DFT results

PET-OMAD-S+D3(BJ) (machine-learned potential) predicts that AlGa2InSb4 in I-4 has a formation enthalpy of 0.0 eV atom⁻¹.
LDA gives MgP2Pb in I-42d a formation enthalpy of -0.1 eV atom⁻¹.
PET-OMat-S (machine-learned potential) predicts that NaAlTe2 in P-3m1 has a formation enthalpy of -0.6 eV atom⁻¹.
PBEsol gives MoRuV2 in Fm-3m a formation enthalpy of -0.3 eV atom⁻¹.
vdW-DF2 gives monoclinic O3W in P21/c (remark: doubtful: it includes the strain energy of another functional's geometry) a formation enthalpy of -2.5 eV atom⁻¹. In experiments on it, the formation enthalpy is -842.7 kJ/mol, or -2.184 eV/atom (monoclinic, 298 K).
optB86b-vdW gives Pd2Ta3Zn in P4mm (remark: doubtful: it includes the strain energy of another functional's geometry) a formation enthalpy of -0.2 eV atom⁻¹.
rSCAN gives BCa2Pt in R3m a formation enthalpy of -0.4 eV atom⁻¹.
r²SCAN predicts that FeMn2Nb3 in P4/mmm has a formation enthalpy of 0.0 eV atom⁻¹.
r²SCAN+D4 gives In2O4Zn in Imma a formation enthalpy of -1.8 eV atom⁻¹.
r²SCAN gives Y4RuNi3 in P4/mmm a formation enthalpy of -0.4 eV atom⁻¹.
PET-OMAD-S+D3(BJ) (machine-learned potential) predicts that orthorhombic Br3CsSn in Pnma has a formation enthalpy of -1.5 eV atom⁻¹.
MS-B86bl predicts that MgO8S2Sr in P-3m1 has a formation enthalpy of -2.0 eV atom⁻¹.